* Ni substituted for one Si atom 5.4 Å below the Si-terminated C49-TiSi2(021) surface, setting with a < c < b: BEEF-vdW on rescaled rev-vdW-DF2 geometries (remark: the same calculation in rev-vdW-DF2 missed its lab check on pure metals; the real surface would probably be partly covered by its own adatoms; not fully relaxed) energy change on replacing one Si with Ni (solid Si and ferromagnetic solid Ni reservoirs) 0.52 eV
* Si/Ti-terminated (210) face of TiSi with one tungsten atom substituted at a top-layer silicon site, axes b < c < a: r²SCAN+rVV10 on rescaled rev-vdW-DF2 geometries (remark: the same calculation in rev-vdW-DF2 missed its lab check on pure metals) W_Si defect formation energy with chemical potentials from solid W and solid Si 3.78 eV, segregation energy relative to the equivalent site 5.0 Å below the surface (negative if this site is favored) 0.37 eV
* Pd substituting for one Ni atom 3.4 Å beneath the (100) surface of ferromagnetic Ni: RPBE on rescaled rev-vdW-DF2 geometries (remark: the same calculation in rev-vdW-DF2 missed its lab check on pure metals) Pd-on-Ni substitutional formation energy E_form with chemical potentials from the elemental solids (Ni ferromagnetic) 0.19 eV, segregation energy relative to the equivalent site 5.2 Å below the surface (negative if this site is favored) -0.01 eV
* one S atom filling a single Zr vacancy 1.1 Å beneath the Si-terminated (021) facet of ZrSi2, axes c < a < b, S relaxes off the site: r²SCAN+rVV10 on rescaled rev-vdW-DF2 geometries (remark: the same calculation in rev-vdW-DF2 missed its lab check on pure metals; metastable, as the impurity lies lower away from the site) S-for-Zr substitutional energy with μ(S) = E(H2S, gas) − E(H2, gas) and μ(Zr) = E(solid Zr) per atom 2.76 eV, segregation energy relative to the equivalent site 4.6 Å below the surface (negative if this site is favored) -1.61 eV
* substitutional lanthanum on an tantalum site in a-TaB2, average over sites: PBEsol on r²SCAN geometries (remark: not checked against measurements; a learned potential made the glass) site-substitution energy against elemental bulk La and Ta 2.84 eV